Simulation summary

compound	symmetry	case	method	remark	result
Ta2Se	P4/nmm, No. 129	-0.8% uniaxial strain along [110]	rVV10	-	softest optical mode frequency at q = 0 (negative if unstable) 42.08 1/cm
Mg2SSe	P-4m2	-	WC	-	computed band gap 2.69 eV
Ti3C2Ge	P63/mmc, No. 194	-	r²SCAN+rVV10	-	cell volume per atom 12.2 Å3/atom
Ba2Ta2O7	C2/m	-	GGA-PBEsol	-	E_f -2.97 eV/atom
CsBiSeS	Cm, No. 8	-	OFR2	doubtful: it includes the strain energy of another functional's geometry	enthalpy of mixing ΔH_mix from the R3m end members CsBiSe2 and CsBiS2 5.675 meV atom⁻¹
ScMnRhPt	F-43m, No. 216	-	HISS	-	computed band gap 0.00 eV
AuZn4	I4/mmm, No. 139	-	HSE	doubtful: this method may have relaxed the cell to another structure than the given one	softest optical mode frequency at q = 0 (negative if unstable) 69.39 1/cm
AgCoSeS	Cm, No. 8	-	GGA-PBEsol	-	cell volume per atom 17.9 Å3/atom
TiMoRu3Ir3	P4mm	-	PET-OMat-S (machine-learned potential)	-	stiffness matrix element C44 184.4 GPa; polycrystalline Poisson's ratio ν (Hill average) 0.270; longitudinal acoustic velocity (polycrystalline average) 5.636 km s⁻¹; aggregate shear-wave velocity V_S 3.166 km s⁻¹; Debye temperature from elastic constants 430.4 K
Y2In2AlN5	R-3m, No. 166	-	GGA-PBEsol	-	computed E_g (direct) 1.623 eV
SnB2TiO6	R-3, No. 148	+1.6% biaxial strain in the (11-20) plane	GGA-PBEsol	without LO-TO splitting	maximum zone-center phonon frequency (no LO-TO splitting) 1200 1/cm
Ni5SiAs	P4/mmm, No. 123	+0.5% uniaxial strain along [001]	PET-OMat-S (machine-learned potential)	-	cell volume per atom 11.9 Å3/atom
rock-salt CrC	-	-	LDA	-	average DOS within approximately ±0.2 eV of the Fermi level 1.029 states/eV per atom; mean Fermi speed 3.249 10⁵ m/s; highest spin moment of any atom 0.000 μB
CaPd2Au4	I4/mmm, No. 139	-	GGA-PBEsol	-	softest optical mode frequency at q = 0 (negative if unstable) 46.85 1/cm; phonon contribution to the basal-plane electrical resistivity at 300 K 8.696 uOhm cm; 300 K lattice-scattering resistivity along c 16.87 uOhm cm; dimensionless electron–phonon coupling λ_el-ph 0.167; electron mean free path (EMFP) at 300 K 19.55 nm
CaAgGe	P63/mmc, No. 194	-	GGA-PBEsol	-	stiffness matrix element C44 35.92 GPa; orientationally averaged unscreened plasma frequency 5.068 eV; intraband plasma energy for polarisation parallel to the basal plane 3.952 eV; ħω_p,c 6.769 eV; ρ_0λ averaged over transport directions 13.46 10⁻¹⁶ Ω m²; bulk resistivity × MFP, basal plane 21.46 10⁻¹⁶ Ω m²
Zr6PdSb	Pm-3, No. 200	-	GGA-PBEsol	without LO-TO splitting	maximum zone-center phonon frequency (no LO-TO splitting) 254 1/cm